Calculated properties

## α-LiFeO2-type lithium indium oxide
DFT-r2SCAN results
D_calc: 5.86 g/cm3
energy relative to competing phases: -42 meV per atom
cohesive energy Ec: 4.36 eV atom⁻¹